r²SCAN+rVV10 run on InPS4 in #82 finished: highest zone-centre vibrational wavenumber excluding the longitudinal-optical (LO) shift = 550 cm-1, position of the strongest Raman peak between 120 and 400 cm⁻¹ = 273 cm-1, Raman scattering efficiency of the strongest peak in the 120–400 cm⁻¹ range = 2215.4 10⁻⁹ per cm and steradian, total Raman scattering efficiency in the 120–400 cm⁻¹ range (excluding LO modes) = 3593.3 10⁻⁹ per cm and steradian, integrated intensity of the strongest Raman peak between 120 and 400 cm⁻¹ relative to the whole spectrum = 47 %
r²SCAN+rVV10 run on K2HfCl6 in Fm-3m finished: highest zone-centre vibrational wavenumber excluding the longitudinal-optical (LO) shift = 349 cm-1
r2SCAN run on KOCN in Ima2 finished: highest zone-centre vibrational wavenumber excluding the longitudinal-optical (LO) shift = 2212 cm-1, position of the strongest Raman peak = 135 cm-1, Raman scattering efficiency of the strongest peak above 50 cm⁻¹ = 51.5 10⁻⁹ per cm and steradian, total Raman scattering efficiency above 50 cm⁻¹ (excluding LO modes) = 328.0 10⁻⁹ per cm and steradian, area of the strongest Raman peak normalized to the total area above 50 cm⁻¹ (LO phonons omitted) = 16 %
r²SCAN+rVV10 run on Cs2ThCl6 in #225 finished: highest zone-centre vibrational wavenumber excluding the longitudinal-optical (LO) shift = 308 cm-1, position of the strongest Raman peak between 120 and 400 cm⁻¹ = 124 cm-1, Raman scattering efficiency of the strongest peak in the 120–400 cm⁻¹ range = 238.2 10⁻⁹ per cm and steradian, total Raman scattering efficiency in the 120–400 cm⁻¹ range (excluding LO modes) = 336.6 10⁻⁹ per cm and steradian, integrated intensity of the strongest Raman peak between 120 and 400 cm⁻¹ relative to the whole spectrum = 71 %